r2SCAN+rVV10 gives Tl₂Sn₂S₃ (C2/c) a calculated minimum vertical gap between the valence and conduction bands of 1.10 eV.